DFT-PBEsol predicts that tetragonal Rb₂SCl₄I₂ [I4/mmm] (remark: without LO-TO splitting) has a maximum zone-center phonon frequency (no LO-TO splitting) of 298 cm-1.

DFT-r2SCAN gives Lu3AuO6 [P-1] (on the lattice of Lu3CuO6) (remark: without LO-TO splitting) a maximum zone-center phonon frequency (no LO-TO splitting) of 706 cm-1.

HSE12s gives orthorhombic Ta₅Zr [Cmmm] (remark: without LO-TO splitting) a maximum zone-center phonon frequency (no LO-TO splitting) of 179 cm-1.

rVV10 gives rhombohedral HgGaSSe [R3m] (remark: without LO-TO splitting) a maximum zone-center phonon frequency (no LO-TO splitting) of 277 cm-1.

DFT-PBEsol predicts that L12 ZrPt₃ [Pm3̄m] (+0.75% biaxial strain in the (001) plane) (remark: without LO-TO splitting) has a maximum zone-center phonon frequency (no LO-TO splitting) of 176 cm-1.

DFT-PBEsol predicts that orthorhombic ZrNbSi [Ima2] (remark: without LO-TO splitting) has a maximum zone-center phonon frequency (no LO-TO splitting) of 387 cm-1.

DFT-r2SCAN predicts that tetragonal Sc₃InN₄ [I4/mmm] (remark: without LO-TO splitting) has a maximum zone-center phonon frequency (no LO-TO splitting) of 532 cm-1.

DFT-HSE06 predicts that CsCl-type barium monotelluride (remark: without LO-TO splitting) has a maximum zone-center phonon frequency (no LO-TO splitting) of 68 cm-1.

SevenNet-0 (machine-learned potential) gives monoclinic RhPt₅ [C2/m] (+1.2% uniaxial strain along [100]) (remark: without LO-TO splitting) a maximum zone-center phonon frequency (no LO-TO splitting) of 170 cm-1.

DFT-PBEsol gives Sc4PdNi2Cu [R-3m] (+1% biaxial strain in the (10-10) plane) (remark: without LO-TO splitting) a maximum zone-center phonon frequency (no LO-TO splitting) of 258 cm-1.

optPBE-vdW predicts that trigonal Sn₃GeS₂Se₆ [P3m1] (remark: without LO-TO splitting) has a maximum zone-center phonon frequency (no LO-TO splitting) of 307 cm-1.

PET-OMAD-S (machine-learned potential) gives orthorhombic cobalt monogermanide [Pnma] (-3% biaxial strain in the (010) plane) (remark: without LO-TO splitting) a maximum zone-center phonon frequency (no LO-TO splitting) of 309 cm-1.

DFT-PBEsol predicts that SrSnSSe [Pmm2] (remark: without LO-TO splitting) has a maximum zone-center phonon frequency (no LO-TO splitting) of 214 cm-1.

GFN1-xTB (tight binding) predicts that trigonal TiPt₂SSe₅ [P3m1] (remark: doubtful: it relaxed to a cell whose proportions differ from the given one's by over 8%; without LO-TO splitting) has a maximum zone-center phonon frequency (no LO-TO splitting) of 265 cm-1.

PBEsol+SOC predicts that trigonal In₂Al₂AsBi₃ [P3m1] (remark: without LO-TO splitting) has a maximum zone-center phonon frequency (no LO-TO splitting) of 323 cm-1.

DFT-PBEsol predicts that rhombohedral Sc₃S₂ [R3̄m] (+2.25% shear strain between [11-20] and [0001]) (remark: without LO-TO splitting) has a maximum zone-center phonon frequency (no LO-TO splitting) of 351 cm-1.